Calculated properties

crystal & space group & system & theory & remark & result \\
\hline
Ti5Se8 & C2/m & Br substituting for Se (site 3 of 3), 1 in 16 & r2SCAN+SOC & doubtful: it includes the strain energy of another functional's geometry & substitutional energy 0.28 eV \\
Cu1 Ti1 W1 & No. 129 & - & DFT (PBEsol) & - & lowest optical phonon frequency at Γ (imaginary shown as negative) 110.8 cm-1 \\
In1 O1 Y2 Zr1 & No. 123 & neutral antisite Zr on the Y sublattice (Zr(Y)), 30-atom cell, μ_i = μ_i(pure element) & PET-OMat-S (machine-learned potential) & - & formation energy 0.52 eV \\
N3 W1 Y1 (010) surface & No. 26 & 17.7 Å slab & HISS & - & CBM depth below vacuum 3.14 eV \\
Ca5 S8 Y3 & No. 166 & Hf-on-Ca substitution (Hf(Ca)) (site 1 of 3), 1/10 substitution & r2SCAN meta-GGA & - & unit-cell parameter a 7.841 angstrom; unit-cell edge length c 19.50 angstrom; average of the 6 shortest interatomic distances from the doping site 2.670 angstrom; change in average atomic volume -2.055 % \\
Ag7 Au3 & No. 2 & Pt-on-Au substitution (Pt(Au)) (next to 10 Ag and 2 Au), 1/9 substitution & DFT (PBEsol) & doubtful & mean density of states in a window of roughly ±0.4 eV centred on E_F 0.245 states/eV per atom \\
IrAl3 & P63/mmc & Bi substituting for Ir, 5.56% Bi & DFT (PBEsol) & - & unit-cell parameter a 4.293 angstrom; unit-cell edge length c 7.778 angstrom; average of the 11 shortest interatomic distances from the doping site 2.963 angstrom; change in average atomic volume 1.745 % \\
Pd5 Pt1 (100) surface & No. 12 & 9.0 Å slab & optPBE-vdW & - & mean density of states in a window of roughly ±0.2 eV centred on E_F 2.167 states/eV per atom \\